DFT results

- Hf6CoAs2 (space group P-62m): r²SCAN density of electronic states at ε_F 0.53 per eV per atom